Relaxed structures from a DFT study of these cases:
- Mo(CO)6 adsorbed on a full inhibitor layer of acetylacetone (enol) (bound by Hacac → C5H7O2* + ½ H2; 3.4 per nm²) on bare TiN(100)
- the reaction Mo(CO)6 → Mo(CO)5* + CO* at a full inhibitor layer of acetylacetone (enol) (bound by Hacac → C5H7O2* + ½ H2; 3.4 per nm²) on bare TiN(100)
- the reaction [C5H7O2]* + Mo(CO)6 → [C5H7O2]Mo(CO)5* + CO at a full inhibitor layer of acetylacetone (enol) (bound by Hacac → C5H7O2* + ½ H2; 3.4 per nm²) on bare TiN(100)
- Mo(CO)6 adsorbed on a full inhibitor layer of acetylacetone (enol) (bound by Hacac → C5H7O2* + ½ H2; 3.4 per nm²), less one molecule per cell, on bare TiN(100)
- the reaction Mo(CO)6 → Mo(CO)5* + CO* at a full inhibitor layer of acetylacetone (enol) (bound by Hacac → C5H7O2* + ½ H2; 3.4 per nm²), less one molecule per cell, on bare TiN(100)
- the reaction [C5H7O2]* + Mo(CO)6 → [C5H7O2]Mo(CO)5* + CO at a full inhibitor layer of acetylacetone (enol) (bound by Hacac → C5H7O2* + ½ H2; 3.4 per nm²), less one molecule per cell, on bare TiN(100)

They can include metastable forms and reference structures, such as a clean host or a free molecule. Learned potentials proposed many of the starting structures, and made any amorphous part.

A slab (C36H42MoN80O18Ti80), relaxed in r2SCAN+rVV10 with the first 80 atoms held:
257
Lattice="13.3585 0 0 0 13.3585 0 0 0 30" pbc="T T F"
N 0 0 6
N 6.679 0 6
Ti 4.676 0.668 6
Ti 11.355 0.668 6
N 2.672 1.336 6
N 9.351 1.336 6
Ti 0.668 2.004 6
Ti 7.347 2.004 6
N 5.343 2.672 6
N 12.023 2.672 6
Ti 3.34 3.34 6
Ti 10.019 3.34 6
N 1.336 4.008 6
N 8.015 4.008 6
Ti 6.011 4.676 6
Ti 12.691 4.676 6
N 4.008 5.343 6
N 10.687 5.343 6
Ti 2.004 6.011 6
Ti 8.683 6.011 6
N 0 6.679 6
N 6.679 6.679 6
Ti 4.676 7.347 6
Ti 11.355 7.347 6
N 2.672 8.015 6
N 9.351 8.015 6
Ti 0.668 8.683 6
Ti 7.347 8.683 6
N 5.343 9.351 6
N 12.023 9.351 6
Ti 3.34 10.019 6
Ti 10.019 10.019 6
N 1.336 10.687 6
N 8.015 10.687 6
Ti 6.011 11.355 6
Ti 12.691 11.355 6
N 4.008 12.023 6
N 10.687 12.023 6
Ti 2.004 12.691 6
Ti 8.683 12.691 6
Ti 0 0 8.112
Ti 6.679 0 8.112
N 4.676 0.668 8.112
N 11.355 0.668 8.112
Ti 2.672 1.336 8.112
Ti 9.351 1.336 8.112
N 0.668 2.004 8.112
N 7.347 2.004 8.112
Ti 5.343 2.672 8.112
Ti 12.023 2.672 8.112
N 3.34 3.34 8.112
N 10.019 3.34 8.112
Ti 1.336 4.008 8.112
Ti 8.015 4.008 8.112
N 6.011 4.676 8.112
N 12.691 4.676 8.112
Ti 4.008 5.343 8.112
Ti 10.687 5.343 8.112
N 2.004 6.011 8.112
N 8.683 6.011 8.112
Ti 0 6.679 8.112
Ti 6.679 6.679 8.112
N 4.676 7.347 8.112
N 11.355 7.347 8.112
Ti 2.672 8.015 8.112
Ti 9.351 8.015 8.112
N 0.668 8.683 8.112
N 7.347 8.683 8.112
Ti 5.343 9.351 8.112
Ti 12.023 9.351 8.112
N 3.34 10.019 8.112
N 10.019 10.019 8.112
Ti 1.336 10.687 8.112
Ti 8.015 10.687 8.112
N 6.011 11.355 8.112
N 12.691 11.355 8.112
Ti 4.008 12.023 8.112
Ti 10.687 12.023 8.112
N 2.004 12.691 8.112
N 8.683 12.691 8.112
N -0.001 0.002 10.242
N 6.678 0.002 10.241
Ti 4.639 0.658 10.221
Ti 11.319 0.658 10.221
Ti 0.701 2.004 10.23
Ti 7.38 2.004 10.228
N 5.343 2.672 10.236
N 12.023 2.671 10.237
Ti 3.309 3.335 10.232
Ti 9.988 3.336 10.23
Ti 6.045 4.686 10.216
Ti 12.725 4.686 10.216
N 4.009 5.341 10.241
N 10.688 5.341 10.24
Ti 1.982 6.021 10.226
Ti 8.662 6.022 10.225
Ti 4.671 7.352 10.232
Ti 11.351 7.352 10.231
Ti 0.696 8.668 10.223
Ti 7.375 8.668 10.222
N 5.344 9.351 10.241
N 12.024 9.351 10.241
Ti 3.313 10.036 10.224
Ti 9.993 10.036 10.224
Ti 6.016 11.349 10.231
Ti 12.697 11.349 10.232
Ti 2.027 12.683 10.229
Ti 8.706 12.683 10.227
N 2.672 1.333 10.27
N 9.352 1.333 10.268
N 1.336 4.01 10.26
N 8.015 4.011 10.26
N 6.672 6.686 10.257
N 13.351 6.685 10.259
N 2.678 8.015 10.262
N 9.358 8.016 10.261
N 1.331 10.687 10.263
N 8.01 10.687 10.261
N 4.015 12.017 10.26
N 10.695 12.017 10.26
Ti 5.339 2.673 12.207
Ti 12.017 2.673 12.207
Ti 4.007 5.351 12.221
Ti 10.685 5.352 12.22
Ti 5.345 9.349 12.22
Ti 12.024 9.349 12.221
Ti 6.68 13.35 12.216
Ti 0.001 13.35 12.218
N 4.701 0.674 12.325
N 11.38 0.674 12.325
N 0.653 1.997 12.343
N 7.332 1.997 12.34
N 5.986 4.672 12.305
N 12.664 4.671 12.306
N 2.018 6.008 12.304
N 8.698 6.008 12.303
N 4.672 7.345 12.328
N 11.351 7.345 12.327
N 0.655 8.686 12.294
N 7.335 8.687 12.29
N 3.354 10.01 12.298
N 10.033 10.011 12.297
N 6.015 11.353 12.323
N 12.694 11.354 12.325
N 1.991 12.695 12.308
N 8.669 12.694 12.303
Ti 2.677 1.331 12.432
Ti 9.351 1.331 12.427
N 3.357 3.352 12.362
N 10.036 3.352 12.361
Ti 1.343 4.002 12.392
Ti 8.022 4.002 12.391
Ti 0.007 6.672 12.397
Ti 6.689 6.673 12.392
Ti 2.678 8.019 12.426
Ti 9.358 8.02 12.425
Ti 1.337 10.681 12.428
Ti 8.015 10.681 12.425
Ti 4.005 12.025 12.409
Ti 10.684 12.025 12.409
O 9.479 1.237 14.41
O 2.816 1.251 14.424
O 1.076 4.17 14.375
O 7.751 4.174 14.374
O 6.593 6.777 14.387
O 13.263 6.759 14.392
O 2.61 8.04 14.375
O 9.289 8.041 14.374
O 1.34 10.646 14.376
O 8.017 10.649 14.369
O 4.048 11.998 14.37
O 10.724 11.994 14.371
H 5.614 2.182 14.812
H 12.319 2.165 14.874
H 0.655 1.856 15.231
H 7.29 1.858 15.239
C 0.128 3.934 15.19
C 6.783 3.945 15.168
C 6.445 2.509 15.455
C 13.17 2.495 15.486
C 6.082 6.321 15.455
C 12.767 6.305 15.468
C 3.358 1.262 15.576
C 10.034 1.267 15.555
C 2.269 8.088 15.598
C 8.941 8.093 15.594
C 1.415 10.456 15.629
C 8.09 10.463 15.623
C 4.262 12.278 15.585
C 10.93 12.28 15.587
H 3.34 3.393 15.731
H 10.207 3.39 15.674
C 12.74 4.943 15.814
C 6.033 4.955 15.784
H 3.196 6.191 15.94
H 9.851 6.187 15.95
H 4.834 7.99 15.903
H 11.517 7.976 15.906
H 5.459 10.543 15.941
H 12.127 10.547 15.958
H 0.37 12.282 16.035
H 7.051 12.293 16.03
C 10.709 0.191 16.147
C 4.042 0.185 16.154
C 1.771 9.239 16.229
C 8.444 9.246 16.222
C 9.912 2.557 16.318
C 3.188 2.526 16.378
H 1.512 6.256 16.408
H 8.173 6.281 16.442
C 2.442 6.828 16.401
C 9.111 6.841 16.408
C 5.556 7.347 16.411
C 12.234 7.332 16.42
H 12.86 2.346 16.521
H 6.091 2.367 16.476
C 4.7 11.136 16.455
C 11.365 11.143 16.465
C 1.126 11.648 16.5
C 7.805 11.654 16.491
H 8.869 2.74 16.587
H 5.399 4.67 16.614
H 3.842 10.474 16.611
H 10.507 10.482 16.62
H 2.031 12.254 16.594
H 8.709 12.261 16.583
H 12.129 4.661 16.664
H 6.39 7.992 16.698
H 13.067 7.975 16.716
H 2.163 2.593 16.753
H 4.361 0.313 17.182
H 11.028 0.327 17.173
H 3.864 2.567 17.232
H 10.517 2.556 17.223
H 5.111 6.907 17.299
H 11.781 6.891 17.305
H 1.675 9.19 17.307
H 8.346 9.198 17.301
H 2.71 7.04 17.437
H 9.398 7.069 17.434
H 5.072 11.465 17.423
H 11.732 11.477 17.433
H 0.808 11.357 17.501
H 7.49 11.369 17.493
O 7.587 0.904 18.29
O 10.145 4.836 18.734
C 7.737 1.758 19.036
O 5.509 4.861 19.223
C 9.343 4.258 19.311
C 6.404 4.284 19.638
Mo 7.973 3.232 20.446
C 9.531 2.168 21.259
O 10.401 1.575 21.702
C 6.657 2.222 21.656
C 8.175 4.668 21.902
O 5.924 1.659 22.328
O 8.291 5.464 22.713

A slab (C36H42MoN80O18Ti80), relaxed in r2SCAN+rVV10 with the first 80 atoms held:
257
Lattice="13.3585 0 0 0 13.3585 0 0 0 30" pbc="T T F"
N 0 0 6
N 6.679 0 6
Ti 4.676 0.668 6
Ti 11.355 0.668 6
N 2.672 1.336 6
N 9.351 1.336 6
Ti 0.668 2.004 6
Ti 7.347 2.004 6
N 5.343 2.672 6
N 12.023 2.672 6
Ti 3.34 3.34 6
Ti 10.019 3.34 6
N 1.336 4.008 6
N 8.015 4.008 6
Ti 6.011 4.676 6
Ti 12.691 4.676 6
N 4.008 5.343 6
N 10.687 5.343 6
Ti 2.004 6.011 6
Ti 8.683 6.011 6
N 0 6.679 6
N 6.679 6.679 6
Ti 4.676 7.347 6
Ti 11.355 7.347 6
N 2.672 8.015 6
N 9.351 8.015 6
Ti 0.668 8.683 6
Ti 7.347 8.683 6
N 5.343 9.351 6
N 12.023 9.351 6
Ti 3.34 10.019 6
Ti 10.019 10.019 6
N 1.336 10.687 6
N 8.015 10.687 6
Ti 6.011 11.355 6
Ti 12.691 11.355 6
N 4.008 12.023 6
N 10.687 12.023 6
Ti 2.004 12.691 6
Ti 8.683 12.691 6
Ti 0 0 8.112
Ti 6.679 0 8.112
N 4.676 0.668 8.112
N 11.355 0.668 8.112
Ti 2.672 1.336 8.112
Ti 9.351 1.336 8.112
N 0.668 2.004 8.112
N 7.347 2.004 8.112
Ti 5.343 2.672 8.112
Ti 12.023 2.672 8.112
N 3.34 3.34 8.112
N 10.019 3.34 8.112
Ti 1.336 4.008 8.112
Ti 8.015 4.008 8.112
N 6.011 4.676 8.112
N 12.691 4.676 8.112
Ti 4.008 5.343 8.112
Ti 10.687 5.343 8.112
N 2.004 6.011 8.112
N 8.683 6.011 8.112
Ti 0 6.679 8.112
Ti 6.679 6.679 8.112
N 4.676 7.347 8.112
N 11.355 7.347 8.112
Ti 2.672 8.015 8.112
Ti 9.351 8.015 8.112
N 0.668 8.683 8.112
N 7.347 8.683 8.112
Ti 5.343 9.351 8.112
Ti 12.023 9.351 8.112
N 3.34 10.019 8.112
N 10.019 10.019 8.112
Ti 1.336 10.687 8.112
Ti 8.015 10.687 8.112
N 6.011 11.355 8.112
N 12.691 11.355 8.112
Ti 4.008 12.023 8.112
Ti 10.687 12.023 8.112
N 2.004 12.691 8.112
N 8.683 12.691 8.112
N -0.001 0.002 10.242
N 6.678 0.002 10.241
Ti 4.64 0.658 10.221
Ti 11.319 0.658 10.221
Ti 0.701 2.004 10.23
Ti 7.379 2.004 10.228
N 5.343 2.672 10.236
N 12.022 2.671 10.237
Ti 3.308 3.335 10.232
Ti 9.988 3.335 10.23
Ti 6.045 4.686 10.216
Ti 12.725 4.686 10.216
N 4.008 5.341 10.24
N 10.688 5.341 10.239
Ti 1.982 6.022 10.225
Ti 8.661 6.021 10.223
Ti 4.672 7.352 10.231
Ti 11.352 7.352 10.23
Ti 0.696 8.668 10.223
Ti 7.375 8.669 10.223
N 5.344 9.351 10.241
N 12.023 9.351 10.241
Ti 3.313 10.036 10.224
Ti 9.993 10.036 10.224
Ti 6.017 11.349 10.232
Ti 12.697 11.349 10.232
Ti 2.026 12.683 10.229
Ti 8.705 12.682 10.228
N 2.672 1.333 10.27
N 9.351 1.333 10.268
N 1.336 4.011 10.26
N 8.015 4.011 10.259
N 6.672 6.685 10.258
N 13.351 6.685 10.259
N 2.679 8.016 10.262
N 9.358 8.015 10.26
N 1.331 10.687 10.263
N 8.01 10.687 10.263
N 4.015 12.017 10.26
N 10.694 12.017 10.259
Ti 5.339 2.673 12.207
Ti 12.017 2.673 12.207
Ti 4.005 5.351 12.22
Ti 10.685 5.351 12.218
Ti 5.345 9.35 12.221
Ti 12.024 9.35 12.22
Ti 6.68 13.349 12.217
Ti 0 13.35 12.218
N 4.701 0.674 12.325
N 11.379 0.675 12.326
N 0.653 1.997 12.343
N 7.332 1.998 12.34
N 5.985 4.672 12.306
N 12.664 4.671 12.307
N 2.018 6.008 12.303
N 8.698 6.007 12.3
N 4.672 7.345 12.327
N 11.353 7.345 12.324
N 0.656 8.687 12.294
N 7.336 8.686 12.292
N 3.354 10.011 12.298
N 10.033 10.01 12.297
N 6.016 11.353 12.326
N 12.694 11.354 12.326
N 1.99 12.695 12.308
N 8.669 12.694 12.306
Ti 2.675 1.332 12.43
Ti 9.351 1.332 12.426
N 3.357 3.352 12.362
N 10.036 3.352 12.361
Ti 1.342 4.002 12.393
Ti 8.022 4.003 12.39
Ti 0.007 6.673 12.398
Ti 6.687 6.673 12.396
Ti 2.678 8.019 12.424
Ti 9.359 8.017 12.42
Ti 1.336 10.681 12.43
Ti 8.016 10.679 12.431
Ti 4.004 12.025 12.408
Ti 10.682 12.025 12.404
O 2.814 1.248 14.422
O 9.475 1.251 14.413
O 1.078 4.176 14.375
O 7.755 4.184 14.371
O 6.592 6.776 14.391
O 13.268 6.765 14.392
O 2.619 8.042 14.372
O 9.307 8.023 14.365
O 1.345 10.649 14.38
O 8.028 10.637 14.383
O 4.049 11.999 14.369
O 10.718 11.996 14.365
H 5.613 2.205 14.844
H 12.323 2.184 14.9
H 0.66 1.866 15.242
H 7.301 1.865 15.212
C 0.142 3.945 15.203
C 6.803 3.951 15.182
C 6.466 2.516 15.464
C 13.181 2.508 15.506
C 6.106 6.327 15.474
C 12.79 6.32 15.48
C 3.37 1.269 15.567
C 10.04 1.278 15.553
C 2.298 8.097 15.599
C 8.983 8.071 15.591
C 8.13 10.44 15.634
C 1.445 10.467 15.632
C 4.285 12.289 15.578
C 10.95 12.293 15.573
H 3.333 3.399 15.713
H 10.17 3.403 15.683
C 6.07 4.964 15.816
C 12.766 4.96 15.834
H 3.243 6.211 15.949
H 9.933 6.187 15.941
H 4.874 8.009 15.927
H 11.55 7.999 15.923
H 5.508 10.573 15.93
H 12.178 10.581 15.929
H 0.428 12.309 16.038
C 4.069 0.199 16.142
C 10.73 0.205 16.131
H 7.145 12.301 16.056
C 8.498 9.223 16.227
C 1.813 9.253 16.232
C 9.908 2.561 16.33
C 3.202 2.534 16.367
H 8.239 6.224 16.371
H 1.551 6.255 16.392
C 2.475 6.838 16.402
C 9.16 6.81 16.39
C 5.594 7.36 16.43
C 12.275 7.358 16.43
C 4.742 11.154 16.446
C 11.415 11.165 16.447
H 6.15 2.362 16.495
H 12.88 2.36 16.544
C 7.859 11.622 16.523
C 1.169 11.66 16.506
H 8.869 2.713 16.626
H 3.894 10.481 16.603
H 10.571 10.49 16.622
H 2.082 12.25 16.613
H 5.46 4.682 16.666
H 12.169 4.682 16.694
H 6.437 7.998 16.711
H 13.113 8.002 16.707
H 8.783 12.189 16.666
H 2.184 2.591 16.761
H 11.081 0.348 17.143
H 4.403 0.335 17.163
H 3.895 2.584 17.206
H 10.533 2.568 17.223
H 5.151 6.928 17.324
H 11.833 6.93 17.327
H 1.733 9.209 17.312
H 8.423 9.178 17.307
H 9.403 7.021 17.432
H 2.725 7.05 17.441
H 5.111 11.489 17.414
H 11.794 11.509 17.408
H 7.497 11.316 17.504
H 0.837 11.37 17.502
O 7.677 0.975 18.31
C 8.365 0.571 19.129
O 9.79 10.335 19.339
O 12.24 0.893 19.372
C 11.256 0.52 19.822
C 9.697 11.381 19.792
Mo 9.511 13.223 20.682
C 9.314 1.685 21.614
C 7.781 12.576 21.58
O 9.205 2.699 22.128
O 6.815 12.215 22.072
C 10.589 12.528 22.287
O 11.187 12.141 23.18

A slab (C36H42MoN80O18Ti80), relaxed in r2SCAN+rVV10 with the first 80 atoms held:
257
Lattice="13.3585 0 0 0 13.3585 0 0 0 30" pbc="T T F"
N 0 0 6
N 6.679 0 6
Ti 4.676 0.668 6
Ti 11.355 0.668 6
N 2.672 1.336 6
N 9.351 1.336 6
Ti 0.668 2.004 6
Ti 7.347 2.004 6
N 5.343 2.672 6
N 12.023 2.672 6
Ti 3.34 3.34 6
Ti 10.019 3.34 6
N 1.336 4.008 6
N 8.015 4.008 6
Ti 6.011 4.676 6
Ti 12.691 4.676 6
N 4.008 5.343 6
N 10.687 5.343 6
Ti 2.004 6.011 6
Ti 8.683 6.011 6
N 0 6.679 6
N 6.679 6.679 6
Ti 4.676 7.347 6
Ti 11.355 7.347 6
N 2.672 8.015 6
N 9.351 8.015 6
Ti 0.668 8.683 6
Ti 7.347 8.683 6
N 5.343 9.351 6
N 12.023 9.351 6
Ti 3.34 10.019 6
Ti 10.019 10.019 6
N 1.336 10.687 6
N 8.015 10.687 6
Ti 6.011 11.355 6
Ti 12.691 11.355 6
N 4.008 12.023 6
N 10.687 12.023 6
Ti 2.004 12.691 6
Ti 8.683 12.691 6
Ti 0 0 8.112
Ti 6.679 0 8.112
N 4.676 0.668 8.112
N 11.355 0.668 8.112
Ti 2.672 1.336 8.112
Ti 9.351 1.336 8.112
N 0.668 2.004 8.112
N 7.347 2.004 8.112
Ti 5.343 2.672 8.112
Ti 12.023 2.672 8.112
N 3.34 3.34 8.112
N 10.019 3.34 8.112
Ti 1.336 4.008 8.112
Ti 8.015 4.008 8.112
N 6.011 4.676 8.112
N 12.691 4.676 8.112
Ti 4.008 5.343 8.112
Ti 10.687 5.343 8.112
N 2.004 6.011 8.112
N 8.683 6.011 8.112
Ti 0 6.679 8.112
Ti 6.679 6.679 8.112
N 4.676 7.347 8.112
N 11.355 7.347 8.112
Ti 2.672 8.015 8.112
Ti 9.351 8.015 8.112
N 0.668 8.683 8.112
N 7.347 8.683 8.112
Ti 5.343 9.351 8.112
Ti 12.023 9.351 8.112
N 3.34 10.019 8.112
N 10.019 10.019 8.112
Ti 1.336 10.687 8.112
Ti 8.015 10.687 8.112
N 6.011 11.355 8.112
N 12.691 11.355 8.112
Ti 4.008 12.023 8.112
Ti 10.687 12.023 8.112
N 2.004 12.691 8.112
N 8.683 12.691 8.112
N -0.001 0.002 10.235
N 6.677 0.002 10.241
Ti 4.635 0.655 10.222
Ti 11.332 0.651 10.235
Ti 0.695 1.988 10.246
Ti 7.376 2.004 10.223
N 5.339 2.67 10.236
N 12.022 2.67 10.242
Ti 3.302 3.335 10.233
Ti 9.985 3.334 10.226
Ti 6.046 4.685 10.212
Ti 12.726 4.685 10.214
N 4.008 5.338 10.238
N 10.688 5.34 10.239
Ti 1.98 6.019 10.213
Ti 8.66 6.023 10.221
Ti 4.679 7.35 10.221
Ti 11.35 7.352 10.223
N 2.681 8.016 10.248
Ti 0.695 8.677 10.218
Ti 7.377 8.672 10.223
N 5.345 9.352 10.239
N 12.024 9.356 10.243
Ti 3.312 10.042 10.223
Ti 9.994 10.04 10.227
Ti 6.023 11.348 10.231
Ti 2.01 12.682 10.249
Ti 8.706 12.684 10.228
N 2.669 1.331 10.277
N 9.354 1.333 10.265
N 1.332 4.006 10.265
N 8.014 4.011 10.256
N 6.674 6.686 10.255
N 13.351 6.688 10.251
N 9.359 8.018 10.258
N 1.333 10.687 10.28
N 8.012 10.688 10.268
Ti 12.709 11.362 10.252
N 4.013 12.018 10.261
N 10.697 12.018 10.268
Ti 5.339 2.672 12.206
Ti 12.014 2.672 12.211
Ti 4.007 5.341 12.216
Ti 10.687 5.351 12.217
Ti 5.347 9.352 12.217
Ti 12.025 9.357 12.223
Ti 6.679 13.348 12.216
N 4.699 0.677 12.323
N 11.365 0.682 12.318
N 7.326 2 12.328
N 5.983 4.673 12.3
N 12.658 4.682 12.303
N 2.014 6.002 12.276
N 8.696 6.007 12.295
N 4.684 7.341 12.303
N 11.35 7.346 12.313
N 0.669 8.691 12.282
N 7.337 8.688 12.293
N 3.357 10.005 12.307
N 10.033 10.012 12.304
N 12.702 11.331 12.344
N 6.018 11.353 12.327
N 2 12.677 12.313
N 8.666 12.695 12.308
Ti 0.005 13.33 12.275
Ti 9.348 1.341 12.434
Ti 2.676 1.35 12.441
N 0.652 2.014 12.35
N 3.35 3.354 12.371
N 10.032 3.358 12.352
Ti 1.325 4.024 12.413
Ti 8.017 4.007 12.386
Ti 0.006 6.691 12.38
Ti 6.681 6.676 12.398
Ti 2.692 8.001 12.382
Ti 9.36 8.015 12.418
Ti 8.018 10.676 12.448
Ti 3.999 12.027 12.412
Ti 10.671 12.032 12.424
Ti 1.352 10.644 12.498
O 2.708 7.871 14.293
O 2.797 1.267 14.424
O 9.434 1.315 14.393
O 7.734 4.174 14.359
O 0.99 4.307 14.379
O 6.584 6.783 14.391
O 13.271 6.957 14.36
O 9.313 8.01 14.351
O 8.032 10.629 14.413
O 4.032 12.027 14.352
O 10.669 12.06 14.371
O 1.417 10.515 14.511
O 0.03 13.262 14.457
H 5.531 2.223 14.835
H 12.251 2.364 15.038
H 7.229 1.85 15.146
C 6.768 3.945 15.157
C 0.038 4.168 15.219
C 6.412 2.511 15.427
C 12.755 6.56 15.449
H 0.599 2.154 15.462
C 6.104 6.326 15.474
C 2.431 7.825 15.528
C 3.329 1.264 15.584
C 9.904 1.316 15.581
C 13.083 2.77 15.63
C 9.007 8.039 15.584
C 4.264 12.296 15.569
C 10.83 12.338 15.597
C 13.322 13.347 15.592
H 9.898 3.448 15.735
C 1.655 10.211 15.729
C 8.154 10.41 15.66
H 3.248 3.392 15.756
C 6.042 4.958 15.793
C 12.678 5.208 15.81
H 3.435 5.962 15.793
H 11.527 8.251 15.853
H 5.62 10.688 15.867
H 12.195 10.744 15.933
H 10.056 6.219 15.962
H 4.919 8.031 15.975
H 1.71 5.91 16.073
H 7.312 12.34 16.092
C 4.017 0.185 16.154
C 10.536 0.224 16.177
H 8.332 6.115 16.2
C 2.603 6.517 16.228
C 2.019 8.953 16.233
C 8.535 9.186 16.234
C 3.156 2.514 16.399
C 9.734 2.58 16.378
C 9.197 6.764 16.353
C 12.255 7.623 16.374
C 4.784 11.156 16.388
H 1.868 12.238 16.405
H 6.12 2.354 16.466
C 5.622 7.347 16.457
H 4.008 10.392 16.459
C 11.365 11.228 16.452
H 5.43 4.675 16.64
H 13.1 8.266 16.629
H 10.592 10.464 16.575
C 7.876 11.556 16.597
H 12.745 2.7 16.679
H 12.076 4.954 16.674
H 2.149 2.54 16.828
H 8.711 2.658 16.755
H 6.482 7.952 16.754
C 1.525 11.278 16.781
H 8.814 11.994 16.941
H 0.489 11.401 17.094
H 4.314 0.301 17.189
H 10.811 0.338 17.216
H 3.859 2.569 17.229
H 10.408 2.608 17.235
H 2.748 6.637 17.299
H 5.169 6.903 17.34
H 11.817 7.219 17.284
H 2.012 8.864 17.313
H 8.469 9.131 17.314
H 9.316 6.933 17.423
H 5.08 11.457 17.391
H 11.678 11.575 17.436
H 7.34 11.219 17.483
H 2.104 11.03 17.668
O 1.976 0.29 18.943
C 1.203 1.139 19.016
C 1.383 3.995 18.979
O 2.275 4.721 18.95
Mo 13.212 2.662 19.177
C 11.854 4.183 19.189
O 11.091 5.045 19.194
C 11.735 1.29 19.47
O 10.925 0.507 19.707
C 0.077 2.757 21.098
O 0.212 2.814 22.242
